{"compound": "wolfram (W)", "space_group": "Pm-3n, cubic", "system": "Cr impurity", "method": "DFT (r2SCAN)", "remark": "this method missed its lab check on differences between solutes", "equilibrium Ea for diffusion via vacancies, from the ground-state site [eV]": 6.62}